Computed values

According to r²SCAN, MoRu7 (P-6m2) has an elastic compliance sum S11 + S12 at 0 K of 1.50 1/TPa, an elastic compliance S13 at 0 K of -0.42 1/TPa and an elastic compliance S33 at 0 K of 1.78 1/TPa. According to r²SCAN, Al6Ge5 (R-3c) has an elastic compliance sum S11 + S12 at 0 K of 5.97 1/TPa, an elastic compliance S13 at 0 K of -1.09 1/TPa and an elastic compliance S33 at 0 K of 6.25 1/TPa. According to r²SCAN, BaGa4O7 (Pmn2_1) has an elastic compliance S11 at 0 K of 14.2 1/TPa, an elastic compliance S22 at 0 K of 14.7 1/TPa, an elastic compliance S33 at 0 K of 14.8 1/TPa, an elastic compliance S12 at 0 K of -3.93 1/TPa, an elastic compliance S13 at 0 K of -2.37 1/TPa and an elastic compliance S23 at 0 K of -2.91 1/TPa. According to r²SCAN+rVV10, nevskite (BiSe) has an elastic compliance sum S11 + S12 at 0 K of 13.5 1/TPa, an elastic compliance S13 at 0 K of -9.35 1/TPa and an elastic compliance S33 at 0 K of 42.3 1/TPa. According to r²SCAN, scheelite ZrGeO4 has an elastic compliance sum S11 + S12 at 0 K of 2.13 1/TPa, an elastic compliance S13 at 0 K of -0.94 1/TPa and an elastic compliance S33 at 0 K of 4.06 1/TPa. According to r²SCAN+rVV10, In2GeSe (I-42d) has an elastic compliance sum S11 + S12 at 0 K of 15.8 1/TPa, an elastic compliance S13 at 0 K of -8.88 1/TPa and an elastic compliance S33 at 0 K of 24.0 1/TPa. At the r²SCAN+rVV10 level, 2H-MoSe2 (P6_3/mmc) shows an elastic compliance sum S11 + S12 at 0 K of 4.61 1/TPa, an elastic compliance S13 at 0 K of -1.78 1/TPa and an elastic compliance S33 at 0 K of 28.6 1/TPa. At the r²SCAN+U level, ilmenite-type MnGeO3 (R-3) shows an elastic compliance sum S11 + S12 at 0 K of 2.46 1/TPa, an elastic compliance S13 at 0 K of -0.96 1/TPa and an elastic compliance S33 at 0 K of 4.64 1/TPa. According to r²SCAN+rVV10, mackinawite (FeS) (P4/nmm) has an elastic compliance sum S11 + S12 at 0 K of 9.06 1/TPa, an elastic compliance S13 at 0 K of -5.00 1/TPa and an elastic compliance S33 at 0 K of 41.5 1/TPa. According to r²SCAN, Ti2Ge3Si (C222_1) has an elastic compliance S11 at 0 K of 4.42 1/TPa, an elastic compliance S22 at 0 K of 3.98 1/TPa, an elastic compliance S33 at 0 K of 3.32 1/TPa, an elastic compliance S12 at 0 K of -0.21 1/TPa, an elastic compliance S13 at 0 K of -1.16 1/TPa and an elastic compliance S23 at 0 K of -0.40 1/TPa. At the r²SCAN level, Sr3SiO5 (P4/ncc) shows an elastic compliance sum S11 + S12 at 0 K of 12.7 1/TPa, an elastic compliance S13 at 0 K of -4.41 1/TPa and an elastic compliance S33 at 0 K of 9.60 1/TPa. At the r²SCAN level, Fe5SiB2 (I4/mcm) shows an elastic compliance sum S11 + S12 at 0 K of 2.69 1/TPa, an elastic compliance S13 at 0 K of -1.17 1/TPa and an elastic compliance S33 at 0 K of 4.31 1/TPa. At the r²SCAN level, Ruddlesden-Popper Sr2TiO4 shows an elastic compliance sum S11 + S12 at 0 K of 3.72 1/TPa, an elastic compliance S13 at 0 K of -1.26 1/TPa and an elastic compliance S33 at 0 K of 5.02 1/TPa. According to r²SCAN, ZrMoP (P-62m) has an elastic compliance sum S11 + S12 at 0 K of 2.49 1/TPa, an elastic compliance S13 at 0 K of -0.91 1/TPa and an elastic compliance S33 at 0 K of 3.59 1/TPa. At the r²SCAN level, La2ZnO4 (Pnma) shows an elastic compliance S11 at 0 K of 8.34 1/TPa, an elastic compliance S22 at 0 K of 7.48 1/TPa, an elastic compliance S33 at 0 K of 11.6 1/TPa, an elastic compliance S12 at 0 K of -2.48 1/TPa, an elastic compliance S13 at 0 K of -3.62 1/TPa and an elastic compliance S23 at 0 K of -2.19 1/TPa. According to r²SCAN, benitoite-type BaSi4O9 has an elastic compliance sum S11 + S12 at 0 K of 3.82 1/TPa, an elastic compliance S13 at 0 K of -1.16 1/TPa and an elastic compliance S33 at 0 K of 4.00 1/TPa.